First-principles data

Calculations on monoclinic LaVO$_{4}$ with HSE06+D3 yield a computed smallest valence-to-conduction band separation at the same k-point of 5.41 eV, a ρ$_{calc}$ of 5.21 g/cc and a ΔE vs. competing phases of 6 meV/atom.
Calculations on monoclinic Sr$_{3}$Nd$_{2}$Sn$_{4}$ [#14] with HSE06 hybrid DFT (remark: 4f levels left out) yield a computed smallest valence-to-conduction band separation at the same k-point of 0.54 eV.
With HSE06 hybrid DFT, we obtain for Mg3P2 [Ia-3] a computed smallest valence-to-conduction band separation at the same k-point of 2.23 eV. Measurements on it find a band gap of 1.6 eV (approximate value).
Calculations on monoclinic Ag$_{2}$CdSnSe$_{3}$S [#7] with HSE06 hybrid DFT yield a computed smallest valence-to-conduction band separation at the same k-point of 1.20 eV.
Calculations on orthorhombic Cs$_{2}$MnTe$_{2}$ [#72] with HSE06 hybrid DFT yield a computed smallest valence-to-conduction band separation at the same k-point of 3.35 eV.
Calculations on monoclinic Sc$_{3}$Ga$_{5}$O$_{12}$ [#6] with HSE06 hybrid DFT yield a computed smallest valence-to-conduction band separation at the same k-point of 4.87 eV and a bandgap calculated with spin–orbit coupling (SOC) of 4.87 eV.
With HSE06 hybrid DFT, we obtain for orthorhombic InB$_{3}$O$_{6}$ [#72] a computed smallest valence-to-conduction band separation at the same k-point of 4.71 eV and a bandgap calculated with spin–orbit coupling (SOC) of 4.28 eV.
Calculations on hexagonal Sr$_{3}$SbBO$_{3}$ [#194] with HSE06 hybrid DFT yield a computed smallest valence-to-conduction band separation at the same k-point of 3.03 eV.